Calculated properties

Na2LiAlF6 (P21/c) / r2SCAN+rVV10 / compression modulus: 70 GPa
half-Heusler MgAuSn (#216) / r2SCAN+rVV10 / compression modulus: 83 GPa
YTa3N6 (#26) / r²SCAN / compression modulus: 277 GPa
LaSc5Rh4 (#123) / r2SCAN+rVV10 / compression modulus: 94 GPa